Computed values

PBEsol + spin-orbit coupling run on AuBaGeZn2 (I4mm) finished: ΔSC = 0.042 meV, λL = 48 nm, superconducting coherence length = 2500 nm, electronic specific heat coefficient γ including electron-phonon enhancement = 6.2 mJ/(K² mol of formula units), sum of the spin-up and spin-down DOS at the Fermi energy = 0.37 per eV per atom, Drude plasma frequency = 4.9 eV